a mean-field microkinetic model on optB88-vdW//rev-vdW-DF2 (worse than guessing on published processes) gives thermal rhodium ALD on Rh(111) with CpRh(ethylene)2 pulsed first and HCHO second (doses: 10 Pa for 2 s then 100 Pa for 10 s, with 5 s purges) (remark: this model missed its lab check; the model has no sink for the precursor's carbon, so any that stays limits growth; no growth of Rh, with solid C favoured; that may be false, as this functional puts deposition too far uphill) a net number of Rh atoms deposited per unit area per cycle at 100 °C of 0.00 atoms/nm², a net number of Rh atoms deposited per unit area per cycle at 200 °C of 0.00 atoms/nm², a net number of Rh atoms deposited per unit area per cycle at 300 °C of 0.00 atoms/nm² and a net number of Rh atoms deposited per unit area per cycle at 400 °C of 0.012 atoms/nm².